First-principles data

crystal  space group  system  method  remark  result
silicon (Si)  -  Si interstitial adjacent to a Bi substitutional, net spin 0 μB at charge +1 and 1 μB at charge 0, in a metastable form at charge +1  HISS  it has rearranged away from the named sites; such values missed their lab check  vertical photoluminescence energy for electron capture at charge +1 0.93 eV; E$_{opt}$ (vertical), electron photoionization to the conduction band from charge 0 1.01 eV; vertical transition energy for radiative hole capture, initial charge state 0 0.41 eV; vertical photoionisation energy for hole release from charge state +1 0.49 eV
4H-SiC  P63mc  Be on Si's site next to Ga on Si's site, 4H polytype, charge 0, spin 1/2, on the hexagonal site of Si and the hexagonal site of Si, about C1 symmetry, nucleus: C with 1 Be at 1.83 Å, 2 Si at 1.84 to 1.86 Å and 1 Ga at 2.09 Å, 3.1 Å from the atom with the most spin  HSE06  not fully relaxed; probably depends on the cell's size  smallest-magnitude principal value of the ¹³C hyperfine tensor 0.01 MHz; intermediate-magnitude principal value of the ¹³C hyperfine tensor -3.07 MHz; ¹³C hyperfine principal value A$_{zz}$ (largest in magnitude) 22.0 MHz; core-polarization contribution to the ¹³C isotropic hyperfine coupling constant -7.57 MHz
quartz (silicon dioxide)  P3$_2$21, trigonal  Zr-for-Si substitution adjacent to a Zr-for-Si substitution, in its lowest form at each charge  HSE06  the pair may not be bound; not checked against measurements  hydrostatic strain-induced shift in formation energy for charge state q = 0 at ΔV/V = -1.5% 132 meV; hydrostatic strain-induced shift in formation energy for charge state q = 0 at ΔV/V = +1.5% -125 meV; strain-induced shift in formation energy under -2% in-plane biaxial strain on (001), charge state q = 0 350 meV; strain-induced shift in formation energy under +2% in-plane biaxial strain on (001), charge state q = 0 -325 meV; formation energy at -1% strain under [100] uniaxial stress relative to the unstrained crystal, charge state 0, energetically most favourable orientation 54 meV; formation energy at +1% strain under [100] uniaxial stress relative to the unstrained crystal, charge state 0, energetically most favourable orientation -123 meV
amorphous-phase In$_2$O$_3$  -  O atom (bonded to 4 In; 3.11 Å from the defect) at an O vacancy (charge 0; the missing O was bonded to 4 In; nearest metals In at 1.9 Å, In at 2.1 Å, In at 2.3 Å, In at 2.8 Å and In at 3.9 Å)  r2SCAN  such values missed their lab check; a learned potential made the glass; the structure isn't a minimum in HSE06; it may ionize in a larger cell  ¹⁷O NMR quadrupolar coupling parameter C_Q 3.39 MHz; η$_Q$ 0.71